Computed values

formula & symmetry & system & theory & remark & result \\
\hline
hexagonal Sn3Ba & P63/mmc & after r2SCAN structural relaxation & r2SCAN+SOC & - & ballistic conductance per area (across the (0001) plane) 0.636 ×10¹⁵ S/m²; ballistic conductance per area (across the (10-10) plane) 0.174 ×10¹⁵ S/m²; ballistic conductance per area (across the (11-20) plane) 0.178 ×10¹⁵ S/m²; ballistic conductance per area (across the (10-11) plane) 0.501 ×10¹⁵ S/m² \\
the gas-phase dissociation PtF4 → PtF3 + F & - & - & CCSD(T)//ωB97X-D3(BJ) & not checked against measurements & bond dissociation energy at 0 K 2.94 eV \\
gaseous TeH(OH) & - & - & PBE0-D3(BJ) & - & dipole moment 1.42 D; HOMO energy -6.46 eV; computed HOMO-LUMO gap 4.57 eV; zero-point energy 52.3 kJ/mol; standard entropy at 298 K 272 J/(mol K); harmonic wavenumber of the strongest infrared band 3883 cm-1 \\
amorphous HfO2 with 6.7 F per nm² & - & top Hf atom (originally bonded to 5 F and 1 O) carrying 3 Cl (the surface has 3 F fewer), 1.19 nm² cell & r2SCAN+rVV10 & a state may be metastable; one patch of a glass that a learned potential made; the surface is metastable, as it has a lower form & Bader charge of the Hf atom 2.69 e; total Bader charge of the ligands -2.00 e; outward displacement of the Hf atom 0.20 Å; length of the Hf atom's shortest bond to the surface 2.00 Å; number of the Hf atom's remaining bonds to the surface 4 \\
gas-phase dissociative electron attachment e⁻ + TiF4(NMe3) → TiF3(NMe3) + F⁻ & - & - & r2SCAN-D4//ωB97X-D3(BJ) & not checked against measurements & thermochemical threshold energy at 0 K 2.57 eV \\
Al2O3/In0.5Ga0.5As(001) stack (cation-terminated substrate) & - & As vacancy (charge +1; 4.8 Å into the In0.5Ga0.5As from the interface; nearest its centre are In at 2.1 Å, In at 2.2 Å and Ga at 3.0 Å) in a stack & PBEsol on HSE06 geometries & atoms' shifts narrowly missed their lab check; one small model of the interface; the alloy is an ordered stand-in & initial-state As 3d binding-energy shift caused by the defect (one atom 4.4 Å from the defect's centre, the 3rd highest in value of 3 sorts there) 0.05 eV; initial-state As 3d binding-energy shift caused by the defect (one atom 4.4 Å from the defect's centre, the 2nd highest in value of 3 sorts there) 0.11 eV; initial-state As 3d binding-energy shift caused by the defect (one atom 4.4 Å from the defect's centre, the highest in value of 3 sorts there) 0.28 eV \\
aqueous-phase reaction of HF2⁻ with the hydrogen-terminated Si10 cage that cleaves the SiHF-Si bond at an edge site representing the (100) surface & - & 3 extra explicit H2O, [etchant] = 1 M, associative pathway & LC-ωPBE-D3(BJ)/SMD//B3LYP-D4 & this method missed its lab check; the change with temperature is unreliable; B3LYP-D4 and ωB97M-V disagree, so the saddle may be misplaced & log10 of the Eyring rate per bond in s⁻¹ (80 °C, 1 mol/L of etchant) -2.2 \\
zinc-blende GaAs & F-43m & Al on Ga's site, neutral, 1e20 defects/cm³ & HSE06 (partly with r2SCAN force constants) + T-matrix and Boltzmann transport & the same calculation in r2SCAN missed its lab check & mean phonon-defect scattering rate from the force-constant change alone (0.5 THz) 0.00021 ns⁻¹; mean phonon-defect scattering rate from the force-constant change alone (1 THz) 0.0046 ns⁻¹; mean phonon-defect scattering rate from the force-constant change alone (1.5 THz) 0.038 ns⁻¹; mean phonon-defect scattering rate from the force-constant change alone (2 THz) 0.37 ns⁻¹; mean phonon-defect scattering rate from the force-constant change alone (3 THz) 1.0 ns⁻¹; mean phonon-defect scattering rate from the force-constant change alone (4 THz) 0.054 ns⁻¹ \\
amorphous InGaZnO4 quenched at 3 K/ps & - & Ga atom (bonded to 4 O; 3.58 Å from the defect) at interstitial H (charge -1; as H on metal; nearest metals In at 1.8 Å, Zn at 1.9 Å, Zn at 2.1 Å, Zn at 2.3 Å and In at 3.2 Å) & DFT-r2SCAN & such values missed their lab check; a learned potential made the glass; usually not the lowest form at this charge; includes a lasting rearrangement of the glass & quadrupole coupling C_Q of ⁷¹Ga 17.3 MHz; field-gradient asymmetry η 0.39 \\
gaseous RuH2Cl2⁺ & - & quartet, rearranged, cation of: dichlorodihydridoruthenium & ωB97M-V//ωB97X-D3(BJ) & - & electronic energy of the doublet relative to the quartet 0.47 eV \\
transition state of the gas-phase reaction MoOF4 + Si(OH)(OSiH3)3 → MoO(OSi(OSiH3)3)F3 + HF & - & singlet path; second reactant: a molecular model of a lone silanol; surface modeled: silica & ωB97X-D3(BJ) & - & H-F distance (forming bond) 1.21 Å; H-F Mayer bond order (forming bond) 0.42 \\
layer of adsorbed CN on Si-terminated hexagonal MoSi2(10-11) & - & surface cell area 1.07 nm² & rev-vdW-DF2 & the surface itself rearranges & work function (0.9 per nm²) 5.08 eV; mean Bader charge per adsorbate (0.9 per nm²) -1.02 e; work function (3.7 per nm²) 5.16 eV; mean Bader charge per adsorbate (3.7 per nm²) -1.50 e; work function (5.6 per nm²) 5.91 eV; mean Bader charge per adsorbate (5.6 per nm²) -1.62 e \\
HfZrO4 & P-1 & interstitial As, an ordered alloy & DD-RSH-CAM & a lower state may be missing; this method missed its lab check & transition level above valence band (+3/+1) 3.84 eV; transition level below conduction band (+3/+1) 2.67 eV; transition level above valence band (+1/-1) 4.87 eV; transition level below conduction band (+1/-1) 1.65 eV; transition level above valence band (-1/-3) 5.14 eV; transition level below conduction band (-1/-3) 1.38 eV \\
Ga_Mo in the outermost atomic layer of Mo(111) & - & - & rev-vdW-DF2 & this method missed its lab check on pure metals & substitution energy (Ga taken from gaseous GaH3 minus 3/2 H2, Mo returned to solid Mo) -2.97 eV; segregation energy (from the like site 5.2 Å deep, negative if this site is favored) -1.82 eV \\
vitreous CaMgSi2O6 & - & reaction Mg-O + H2O → Mg-OH + H-O of one molecule with one Mg-O bond, at one 2.01 Å bond picked as typical, with the attacked Mg bonded to 6 O, and the leaving O to 1 Si, 2 Mg and 1 Ca at angles of 100°, 110° and 126° to the bond & r2SCAN on r2SCAN+rVV10 geometries & barely checked against measurements; a learned potential made the glass; other bonds change too; probably about 0.2 eV too low, to judge by coupled cluster on molecules; the search is unsure in glasses with a metal; includes the molecule's move from another atom, where it may react more easily; the attacked bond doesn't fully break & activation barrier (from the molecule's lowest state beside the bond) 0.99 eV \\
fourth transition state in the aqueous cleavage of the Si-N bond of Si(NH2)(OH)2-NH2 (a cluster model of silicon nitride) by OH⁻ & - & 3 further explicit waters, etchant at 1 mol/L, associative path; at this point: H transfer & ωB97M-V/SMD//B3LYP-D4 & - & Si-N Wiberg bond order (bond to the leaving group) 0.54; intrinsic atomic orbital charge on the central Si 1.79 e; intrinsic atomic orbital charge on the leaving N -0.90 e \\